{"compound": "monoclinic hafnium oxide", "system": "As(O), O site type: 4 × Hf at mean 2.20 Å, spin polarization 0 μB at q = +3 and 1 μB at q = +2, metastable minimum used for q = +2", "method": "HSE06", "remark": "it has rearranged away from the named sites; one charge is never the lowest (negative U); such energies were too low in their lab check", "vertical emission energy if radiative (electron capture at charge +3) [eV]": 0.42, "vertical photoionization energy (electron release from charge +2) [eV]": 3.86}